DFT results

PBEsol gives SnSi6C3Ge4 [Cm] a shortest Ge–neighbor distance in the first coordination shell of 2.307 angstrom and a longest Ge–X distance (X = first-shell neighbor) of 2.768 angstrom.

HSE06 predicts that Cu4Zn2SnGeSe8 [C2] (at a pressure of 1 GPa) has a shortest Ge–neighbor distance in the first coordination shell of 2.394 angstrom and a longest Ge–X distance (X = first-shell neighbor) of 2.395 angstrom.

r2SCAN gives SnGe [C2/m] a shortest Ge–neighbor distance in the first coordination shell of 2.588 angstrom and a longest Ge–X distance (X = first-shell neighbor) of 2.588 angstrom.

r2SCAN gives SnGe2SeTe2 [Cm] a shortest Ge–neighbor distance in the first coordination shell of 2.628 angstrom and a longest Ge–X distance (X = first-shell neighbor) of 3.544 angstrom.

rev-vdW-DF2 gives SnGe3Se2Te2 [Pm] a shortest Ge–neighbor distance in the first coordination shell of 2.581 angstrom and a longest Ge–X distance (X = first-shell neighbor) of 3.295 angstrom.

r2SCAN predicts that CoNi7Si2Ge2 [Pm] has a shortest Ge–neighbor distance in the first coordination shell of 2.327 angstrom and a longest Ge–X distance (X = first-shell neighbor) of 2.776 angstrom.

r2SCAN gives Ge5Si3C6 [Cm] a shortest Ge–neighbor distance in the first coordination shell of 1.971 angstrom and a longest Ge–X distance (X = first-shell neighbor) of 2.066 angstrom.

r2SCAN+D3(BJ) predicts that InGeS3 [C2/m] has a shortest Ge–neighbor distance in the first coordination shell of 2.220 angstrom and a longest Ge–X distance (X = first-shell neighbor) of 2.266 angstrom.